First-principles data

| formula | system | functional | remark | binding energy Eb of the hafnium 4f7/2 level with respect to the vacuum level of the surface without adsorbates (calibrated to one measured line) [eV] |
|---|---|---|---|---|
| HfO2(-111) (monoclinic, clean surface) | surface Hf atom (bonded to 6 O, and to N of the adsorbate; 1.1 Å below the adsorbate-free surface's top heavy atom; one of 2 alike) beside the adsorbed product of the step Hf(NMe2)3* → Hf(NMe2)2* + NMe2* (earlier: Hf(NMe2)4 dissociates at its bond to NMe2), coverage 0.76 × 10¹⁴ cm⁻² | PBEsol ΔSCF on r²SCAN+rVV10 geometries | its lab check passed, but had no case like this; its calibration, in a metal, may not carry over; the product may have lower forms; less sure for a transition metal in a compound | 20.95 |